Simulation summary

Br2IK (11-20) surface [R-3m], slab thickness = 7.9 Å; SCAN; electron affinity: 3.81 eV
GeTe4Zn2 (101) surface [I-42m], slab thickness = 16.0 Å; WC; electron affinity: 4.16 eV